r²SCAN+rVV10 run on aluminum(111) (Fm3̄m) deposited on RbDyO₂(101̄4) (R3̄m), lattice match 3 (remark: this method failed a lab check: work of separation) finished: ideal work of separation (W_sep) = 0.934 J/m^2
r²SCAN+rVV10 run on yttrium orthosilicate (001) with a ruthenium(0001) overlayer (remark: this method failed a lab check: a work of adhesion's change between two substrates) finished: separation work = 1.21 J/m^2, work of adhesion (lesser of the work of separation and twice the metal surface energy) = 1.21 J/m^2, angle of contact = 129 deg
r²SCAN+rVV10 run on zinc oxide (112̄0) with a molybdenum(110) overlayer (remark: this method failed a lab check: a work of adhesion's change between two substrates) finished: separation work = 2.41 J/m^2, work of adhesion (lesser of the work of separation and twice the metal surface energy) = 2.41 J/m^2, angle of contact = 107 deg
r²SCAN+rVV10 run on platinum(110) (Fm3̄m) deposited on copper aluminum diselenide (110) (I4̄2d) (remark: this method failed a lab check: work of separation) finished: ideal work of separation (W_sep) = 2.38 J/m^2
r²SCAN+rVV10 run on Cmcm CaSO4(010) on I4/mmm SrO2(001) finished: ideal work of separation (W_sep) = 0.407 J/m^2, d_min (film–substrate) = 2.63 Å, interface dipole potential = 0.375 eV
r²SCAN+rVV10 run on Pmmm KAuO2(001) on P63/mmc MoS2(0001) finished: ideal work of separation (W_sep) = 0.267 J/m^2, d_min (film–substrate) = 3.19 Å, interface dipole potential = -2.41 eV
r²SCAN+rVV10 run on Fd-3m ZnGa2O4(111) on P63/mmc K3Sb(10-10), fit 2 finished: ideal work of separation (W_sep) = 1.80 J/m^2, d_min (film–substrate) = 2.48 Å, interface dipole potential = 0.685 eV
r²SCAN+rVV10 run on magnesium titanate (101̄4) (R3̄) deposited on rubidium hexachlorotellurate (110) (Fm3̄m) finished: ideal work of separation (W_sep) = 0.369 J/m^2, d_min (film–substrate) = 2.62 Å, interface dipole potential = 0.681 eV